DFT results

| Compound | Space group | System | Method | Remark | Result |
|---|---|---|---|---|---|
| aqueous cleavage of the Si-O bond of Si(CH3)3-OSiH3 (a cluster model of a low-k organosilicate) by H2O2 (keeping its O-O bond) | - | 3 additional explicit water molecules, 1 M etchant, associative mechanism | ωB97M-V/SMD//B3LYP-D4 | this method missed its lab check | free energy of the pre-reaction complex with respect to the isolated reactants at 25 °C 29.5 kJ/mol; G(adduct intermediate) − G(separated reactants) at 25 °C 136.5 kJ/mol; product-complex free energy at 25 °C, referenced to the free reactants 44.6 kJ/mol |
| tetragonal LaOsGe3 | I4mm | r²SCAN geometry | DFT (PBEsol) | - | a-axis ρ₀λ figure of merit in the constant-mean-free-path approximation 25.6 ×10⁻¹⁶ Ω m²; c-axis ρ₀λ figure of merit in the constant-mean-free-path approximation 13.5 ×10⁻¹⁶ Ω m²; resistivity-mean free path product ρλ in the constant-λ approximation (from the orientationally averaged conductivity) 19.7 ×10⁻¹⁶ Ω m² |
| rutile-phase TiO2 containing 1 La and 1 Sb in place of Ti atoms per 8 formula units | - | minimum-energy configuration among those examined, no residual stress, sp. gr. C2, rutile parent-cell axes (a ≤ b) | PBEsol on r2SCAN+rVV10 geometries | this method missed its lab check; the rutile cell is partly reconstructed; functionals give different forms of the rutile cell | optical dielectric constant along the a axis 5.70; high-frequency dielectric constant along b 5.70; optical dielectric constant along the c axis 6.30 |
| CuAl2 | I4/mcm | free-standing 1.72 nm diameter [001] nanowire, 78 atoms per repeat, as Al52Cu26 | PBEsol on rescaled r2SCAN geometries | this method missed its lab check on elements' work functions | Φ 4.43 eV |
| GaAs | - | fluorine at the arsenic position, charge +1, spin 1/2, about Cs symmetry, nucleus: Ga with 4 As at 2.45 to 2.46 Å, 4.04 Å from the atom with the most spin, mean of 2 alike | r2SCAN on HSE06 geometries | this charge is never the stable one | atomic spin population (Voronoi partitioning) 0.023 electrons |
| CH3C(CH)O* → CH3CCH* + O* on N/Ti-terminated TiN(100) | - | - | harmonic transition-state theory on rev-vdW-DF2 | this method missed its lab check on barriers | log10 of the forward rate constant in s⁻¹ at 200 °C -2.0; log10 of the forward rate constant in s⁻¹ at 300 °C 0.8; log10 of the forward rate constant in s⁻¹ at 400 °C 2.9; lg(k_rev/s⁻¹) at 300 °C, site-normalised, unit coverages 9.4 |
| gas-phase dissociative electron attachment e⁻ + Hdmamp → CH3C(CH2)(CH3)OH⁻ + NMe2 | - | parent molecule: 1-dimethylamino-2-methyl-2-propanol | ωB97M-V//ωB97X-D3(BJ) | not checked against measurements | thermochemical threshold at 0 K 2.72 eV |
| one Fe atom on free-standing pristine monolayer 1T-PtSe2 | - | where it lands | r2SCAN+rVV10 | this method missed its lab check | magnitude of z relative to the sheet midplane 2.69 Å |
| cubic BAs | F-43m | indium at the boron position, charge state 0, 1×10²⁰ defects per cm³ | r2SCAN + T-matrix and Boltzmann transport | this method missed its lab check | thermal conductivity (lattice part, 200 K) 168 W/m-K; thermal conductivity (lattice part, 400 K) 114 W/m-K; thermal conductivity (lattice part, 600 K) 92.2 W/m-K |
| monoclinic ZrO2 | - | titanium at the zirconium position, charge +2, spin 1, about C1 symmetry, nucleus: Zr with 7 O at 2.02 to 2.33 Å, 2.33 Å from the atom with the most spin | PBEsol on HSE06 geometries | hardly checked against measurements for such a metal; a lower, rearranged state exists; the isotropic part is numerically unsure by about 3 MHz; the isotropic part lacks core polarization | isotropic ⁹¹Zr HFCC 6.90 MHz |
| interstitial O in amorphous In-Ga-Zn oxide (In:Ga:Zn = 4:2:3) | - | at a site where it rests at charge 0 as a peroxide ion, with O bonded to In at 2.11 Å, In at 2.29 Å, and O bonded to In at 2.17 Å, In at 2.21 Å, Fermi level at the conduction band minimum, against ½O2 | HSE06 (relaxed in HSE06) | a learned potential made the glass; not checked against measurements, and a related check on crystals missed; one site in one model | formation energy of the defect in the 0 charge state 1.00 eV; formation energy of the defect in the -1 charge state 0.68 eV; formation energy of the defect in the -2 charge state -0.17 eV |
| substrate-free film of 6 cation layers cut parallel to (10-10) from a wurtzite-type ZnO crystal (P63mc) | - | 2×1 in-plane cell, uptake of 2 HF per face per 34 Å² | LDA on r2SCAN+rVV10 geometries | not checked against measurements; sensitive to the arrangement of H | absolute vacuum-level difference between the two surfaces 0.01 eV |
| TiBr4(ads) + AlI2(ads) → AlBrI2(ads) + TiBr3(ads) on Al-terminated γ-TiAl(110) | - | - | r2SCAN+rVV10//rev-vdW-DF2 | this method puts whole depositions too far uphill; the energy of spin polarization is rev-vdW-DF2's; the slab's lower magnetic state isn't used | reaction energy at infinite separation of the adsorbed species 0.30 eV |
| β-Si3N4(0001) with 6.0 NH2/nm² and 6.0 NH/nm² | - | band of the antisymmetric N-H stretch of NH2 bonded to Si (one mode per cell) at the reacting site before the step N-MoF5* + N2H4 → N-MoF4(NHNH2)* + HF (earlier: MoF6 binds at N-H and loses F as HF; one surface proton had also moved), slab model with a cell area of 1.5 nm² | r2SCAN+rVV10 | not checked against measurements | absolute IR intensity A per cell (E-field perpendicular to the surface) 0.2 km/mol |
| hexagonal LiCaPb | P-6m2 | r²SCAN geometry | r2SCAN+SOC | - | ballistic conductance per unit area across the (0001) plane 0.153 ×10¹⁵ S/m²; ballistic conductance per unit area across the (10-10) plane 0.192 ×10¹⁵ S/m²; ballistic conductance per unit area across the (11-20) plane 0.199 ×10¹⁵ S/m²; ballistic conductance per unit area across the (10-11) plane 0.188 ×10¹⁵ S/m² |
| low-density non-crystalline InGaZnO4 (mass density 5.53 g/cm³) | - | O atom (bonded to 2 In and 1 Ga; 2.83 Å from the defect) at an O vacancy holding two H (charge +2; as one H on metal and a hydroxyl; the missing O was bonded to 3 In and 1 Ga; nearest metals Ga at 1.9 Å, In at 2.3 Å, In at 2.4 Å, In at 2.6 Å and In at 3.5 Å) | r2SCAN meta-GGA | not checked against measurements; a learned potential made the glass; includes a lasting rearrangement of the glass; without the cell's charged background, about 0.2 eV higher per unit of positive charge; with the core hole its sign may differ | O 1s XPS binding energy shift (initial-state approximation) referenced to the mean of all O sites in the defect-free film -0.09 eV; ΔE_B(O 1s, initial state) with respect to the same site in the defect-free cell 0.14 eV |
| hexagonal TaSi2 | P6222 | Mg on Ta's site at the stacking fault on (0001), displacement vector 1/6[2-1-10] | r2SCAN meta-GGA | - | Bader charge of Mg at the site nearest the fault plane 1.64 e; distance between magnesium and its closest atom, for Mg on the site nearest the fault plane 2.649 Å; net atomic charge of Mg from Bader analysis, far from the fault 1.64 e; shortest bond length of Mg in the bulk-like region away from the fault 2.617 Å; V_rel (far from the fault) 2.8 Å^3 |
| MoSi2-type Au2Al | I4/mmm | r²SCAN geometry | r2SCAN meta-GGA | the lattice has imaginary phonons at 295 K in one or more functionals | a-axis ρ₀λ figure of merit in the constant-mean-free-path approximation 9.99 ×10⁻¹⁶ Ω m²; c-axis ρ₀λ figure of merit in the constant-mean-free-path approximation 14.1 ×10⁻¹⁶ Ω m²; resistivity-mean free path product ρλ in the constant-λ approximation (from the orientationally averaged conductivity) 11.1 ×10⁻¹⁶ Ω m² |
| amorphous 1:2:1 indium-gallium-zinc oxide | - | Ga atom (bonded to 4 O; 2.77 Å from the defect) at an O vacancy (charge +2; the missing O was bonded to 2 In and 1 Ga; nearest metals In at 2.4 Å, Ga at 2.6 Å, Ga at 2.8 Å, In at 3.0 Å and Ga at 3.2 Å) | r2SCAN meta-GGA | such values missed their lab check; a learned potential made the glass | C_Q(⁷¹Ga) 19.6 MHz; quadrupolar asymmetry 0.40 |
| hexagonal LaPdPb | P-62m | r²SCAN geometry | HSE06 + Boltzmann transport with a constant mean free path | not checked against measurements | transverse ordinary magnetoresistance Δρ/ρ_0 (three-axis mean, B × mean free path = 100 T·nm) 0.96 %; transverse ordinary magnetoresistance Δρ/ρ_0 (three-axis mean, B × mean free path = 1000 T·nm) 50 %; longitudinal Lorentz-force magnetoresistance Δρ/ρ_0 (three-axis mean, B × mean free path = 100 T nm) 0.15 %; longitudinal Lorentz-force magnetoresistance Δρ/ρ_0 (three-axis mean, B × mean free path = 1000 T nm) 3.4 % |
| Zr-substituted perovskite SrTiO3 (5 Zr on Ti sites per 8 formula units) | - | P1, one SQS, σ_ij = 0, pseudocubic frame with a ≤ b ≤ c | DFT (PBEsol) | not checked against measurements; omits the quantum motion that keeps real SrTiO3 non-polar; includes local shifts around the defects | average polar displacement of Ti along a 0.092 Å; mean polar off-centring of titanium along the b axis 0.004 Å; mean Ti polar displacement along the c axis 0.087 Å |
| otherwise H-terminated Si(001)-2×1 | - | band of the rock of SiH3 bonded to Ge (2 modes per cell) at the reacting site after the step SiH3CH3(g) → SiH3* + CH3* (at the two atoms of one dimer (bare Ge and bare Ge)), slab model with a cell area of 2.4 nm² | r2SCAN+rVV10 | not checked against measurements; this method's intensities are noisy on Si and Ge, and weak ones by twofold or more; the product may have lower forms | absolute IR intensity A per cell (E-field perpendicular to the surface) 0.6 km/mol |
| clean InN(10-10) | - | reaction Be (adatom) + In (top layer) → Be (top layer) + In (adatom) (incorporation of an adatom), 1.61 nm² cell | r2SCAN+rVV10 | a carrier lies partly on the slab's underside | bond length averaged over the Be adatom's bonds to the host lattice 1.59 Å; ⟨r⟩ of the Be–host bonds with Be embedded in the topmost layer 1.71 Å |
| H2* + Br* → HBr* + H* on the silicon-terminated (112) surface of tetragonal MoSi2 | - | - | optB88-vdW//rev-vdW-DF2 | the same calculation in rev-vdW-DF2 missed its lab check | transition-state energy relative to the separately adsorbed reactants 1.08 eV |